1. Rh8IrAg3Zn12 in I4/mmm: PBEsol net magnetic moment μ 0.00 Bohr magnetons per atom
2. Zr6SnSi in Pm-3: r2SCAN net magnetic moment μ 0.20 Bohr magnetons per atom
3. Li3WO3F3 in I-4m2: r²SCAN+rVV10 net magnetic moment μ 0.00 Bohr magnetons per atom
4. Tm2O2Se in P6_3/mmc: r2SCAN (remark: 4f moments left out) net magnetic moment μ 0.00 Bohr magnetons per atom
5. UON in P4_2/mmc: r2SCAN net magnetic moment μ 0.33 Bohr magnetons per atom
6. NaAgTe in Pnma: PBE net magnetic moment μ 0.00 Bohr magnetons per atom
7. LaN2 in I4/mmm: PBE net magnetic moment μ 0.00 Bohr magnetons per atom
8. W3ReB2 in Fmm2: r2SCAN net magnetic moment μ 0.00 Bohr magnetons per atom
9. Li3Ni4MnO8 in I4/mmm: r2SCAN net magnetic moment μ 0.00 Bohr magnetons per atom
10. BaZn4Ge4 in I4/m: r2SCAN net magnetic moment μ 0.00 Bohr magnetons per atom
11. Cu2WO6 in P4_2/mnm: r2SCAN net magnetic moment μ 0.00 Bohr magnetons per atom
12. ScSn2NbO6 in Pc: r²SCAN+rVV10 net magnetic moment μ 0.00 Bohr magnetons per atom
13. GdClF in R3m: r²SCAN+rVV10 (remark: the magnetic order is undecided) net magnetic moment μ 2.67 Bohr magnetons per atom
14. kesterite-type Cu2ZnSiTe4: HSEsol net magnetic moment μ 0.00 Bohr magnetons per atom
15. LaAsTe in P4/nmm: PBE net magnetic moment μ 0.00 Bohr magnetons per atom
16. NbVS2 in Pnnm: r2SCAN net magnetic moment μ 0.00 Bohr magnetons per atom
17. Rb2TeO4 in I4/mmm: r²SCAN+rVV10 net magnetic moment μ 0.00 Bohr magnetons per atom
18. FeCo3Pt in Cm: r2SCAN net magnetic moment μ 1.80 Bohr magnetons per atom
19. BaCd2Sn2 in I4/mmm: r2SCAN net magnetic moment μ 0.00 Bohr magnetons per atom
20. NbPdP8 in P-1: r2SCAN net magnetic moment μ 0.00 Bohr magnetons per atom
21. Mn3Cu4P3 in Cmcm: r²SCAN+rVV10 net magnetic moment μ 0.00 Bohr magnetons per atom
22. ZrTa2WOs2 in P4/mmm: r2SCAN net magnetic moment μ 0.00 Bohr magnetons per atom
23. CaOsSn4 in I4/mcm: r2SCAN net magnetic moment μ 0.00 Bohr magnetons per atom
24. Y3SbO4 in P4/mmm: PBE net magnetic moment μ 0.00 Bohr magnetons per atom